DFT results

| Crystal | Space group | Theory | Total magnetic moment per atom [Bohr magnetons per atom] |
|---|---|---|---|
| Sb2(PO4)3 | R-3 | r2SCAN | 0.06 |
| RbCoUN₃ | P2₁/m | r2SCAN | 0.00 |
| FeRh2Ir5 | I4/mmm | r2SCAN | 0.00 |
| CoTa₈Se₈ | Pnma | r2SCAN | 0.00 |
| LiSrPuO₅ | C2/c | r2SCAN | 0.00 |
| Rb₂IrNb₃O₁₂ | R3̄m | r2SCAN | 0.11 |
| Ta3MnB7 | Cmcm | r2SCAN | 0.00 |
| Mn₂Ti₃Nb(PO₄)₆ | R3 | r2SCAN+U | 0.00 |